Simulation summary

[DFT (r2SCAN)] Re (rhenium) in P6_3/mmc, vacancy-mediated Cr diffusion, on Re's site, paired with a vacancy of Re: net atomic charge of Cr from Bader analysis, lowest-energy state = 0.75 e, μ(Cr) in the lowest-energy state = 2.18 μB, ground-state relaxation volume = -6.2 Å^3, d_min(Cr-Re) in the lowest-energy configuration = 2.67 Å